Computed values

cubic FeZrTe (F-43m) / DFT (PBEsol) / shear modulus 82 GPa / Young's modulus 209 GPa
rutile HfO2 / DFT (PBEsol) / net magnetic moment μ 0.00 μB per atom
Li2Mn2OF6 (P-1) / Boltzmann equation in r2SCAN+U / wave-like tunneling fraction of the lattice thermal conductivity at room temperature from the Boltzmann transport equation with r2SCAN+U 26.30 % / mean relative phonon linewidth at room temperature (BTE, r2SCAN+U) 4.35 %
orthorhombic Be3I4Br2 (Pna21) / HSE06+D3 / theoretical bandgap 5.17 eV